Simulation summary

formula  space group  system  theory  remark  ⟨d(C–Al)⟩ (defect C, 4 neighbors, 64-site cell, 1 k-point) [Å]
zinc-blende AlAs  F$\bar{4}$3m, no. 216  C$_{As}$-Te$_{As}$ complex, charge 0, Cs symmetry  HSE06 at r²SCAN's lattice  further local modes may be missing  2.019